DFT results

IrCr3N (Pm-3m)
functional: DFT (r2SCAN)
formation enthalpy: -0.36 eV/atom

SrZn (Pnma)
functional: DFT (r2SCAN)
volumetric mass density: 4.04 g/cm3
cohesive energy: 1.83 eV/atom

Cd2Au4La (I4/mmm)
functional: DFT (r2SCAN)
magnetic moment: 0.00 μ_B/atom

α-manganese dioxide(110) slab
functional: r2SCAN+U+rVV10
semi-local DFT ionization potential (IP): 8.08 eV
EA (semi-local DFT): 6.19 eV
measured: MnO2 (β, P42/mnm): electron affinity 5.29 eV (pyrolytic, high vacuum after heat treatment)